## ZrHf2Se3S3 (space group Cm)
r2SCAN meta-GGA results
remark: doubtful: it includes the strain energy of another functional's geometry
enthalpy of mixing ΔH_mix from the P-31m end members ZrHf2Se6 and ZrHf2S6: 1.114 meV per atom